{"formula": "gas-phase abstraction Ni(dmap)2 + OH → Ni(CH3N(CH2)CH2CH(CH3)O)(dmap) + H2O", "case": "dmap: 1-dimethylamino-2-propoxide", "xc": "ωB97X-V", "remark": "spin-contaminated", "Hirshfeld charge on the Ni in the first product [e]": 0.27}